First-principles data

formula & symmetry & case & method & remark & result & observed \\
\hline
V$_{2}$CoNiSi$_{2}$ & No. 115 & neutral Co vacancy defect, 24-site supercell, all Δμ = 0 relative to the elemental phases & PBE & - & E$_{form}$ 1.8 eV & - \\
Sb$_{2}$Te$_{2}$S & - & nanosheet & HSE06+D3(BJ) & - & valence band maximum below the vacuum level 5.3 eV & - \\
cubic barium ruthenate & - & Pb-for-Ba substitution, 1 of 7 replaced & r2SCAN & doubtful: it includes the strain energy of another functional's geometry & energy of substitution 4.5 eV & - \\
(10-10) wurtzite cadmium selenide surface & - & slab thickness = 14.9 Å & HSE06@PBE & - & E$_{vac}$ − E$_{CBM}$ 4.4 eV & CdSe (P63mc): electron affinity 4.95 eV (approximate value) \\
In4AlP2As3 & R3m & - & PBE & - & incompressibility 55 GPa & - \\
(11-20) NiAgIn surface & No. 156 & slab thickness = 4.4 Å & r2SCAN & - & E$_{surf}$ 0.9 J m⁻² & - \\
iridium & - & thin film exposing the (111) face, approx. thickness 11 Å, Rh instead of the outermost Ir & r2SCAN & - & density of states within about 0.2 eV of the Fermi energy 1.283 states/eV per atom & - \\
Sr2TiSnO6 & I4/m & - & PBE & - & cell parameter a 5.650 Å; lattice parameter c 8.105 Å; mass density 5.620 g/cm³; mean NN distance 2.117 Å; shortest interatomic distance 1.978 Å & - \\
Ca2NI & R-3m & - & GLLB-SC & - & theoretical band-gap energy 4.4 eV & - \\
rhombohedral chromium(III) chloride & - & nanosheet, 1-layer & r²SCAN+rVV10 & - & mean NN distance 2.345 Å; distance between the outermost atomic planes 2.674 Å; cell parameter a 5.955 Å & - \\
thortveitite (scandium disilicate) & - & Al-for-Si substitution, 1 of 6 replaced & PBEsol & - & total spin magnetic moment of the cell 1 μB; maximum site-projected spin moment 0.289 μB & - \\
yttrium niobate & No. 13 & W-for-Nb substitution, 1 of 4 replaced & r2SCAN & doubtful: it includes the strain energy of another functional's geometry & energy of substitution 3.3 eV & - \\
Cu$_{4}$SnN$_{4}$ & No. 215 & S-for-N substitution, 1 of 16 replaced & LDA & doubtful: it includes the strain energy of another functional's geometry & energy of substitution -1.7 eV & - \\
magnesium oxide & - & neutral H in an interstitial position, 32 atoms per supercell & r2SCAN & - & theoretical maximum bandgap in the neighbourhood of the Fermi energy 1.984 eV; theoretical E$_{gap}$ (HOMO-LUMO) 1.822 eV & undoped MgO (rock salt, Fm-3m): band gap 7.7 eV \\
Zr3TiN2 & Amm2 & neutral Zr vacancy (site 1 of 2), 24-atom cell, from the pure elements & RPBE & doubtful: it includes the strain energy of another functional's geometry & E$_{form}$ 3.2 eV & - \\
(101) ZnZr$_{2}$ surface & No. 139 & slab thickness = 15.8 Å & PBE & - & E$_{surf}$ 1.7 J m⁻² & - \\